Computed values

Formula	System	Functional	Remark	Quadrupole coupling C_Q of ¹⁷O [MHz]
a-InGaZnO4 (cooling rate 270 K/ps)	O atom (bonded to 2 Ga and 1 Zn; 2.85 Å from the defect) at an O vacancy (charge +2; the missing O was bonded to 1 Ga and 2 Zn; nearest metals Ga at 2.0 Å, Ga at 3.0 Å, Zn at 3.0 Å, Zn at 3.0 Å and Ga at 3.1 Å)	LAK on r²SCAN geometries	such values missed their lab check; a learned potential made the glass; includes a lasting rearrangement of the glass	4.70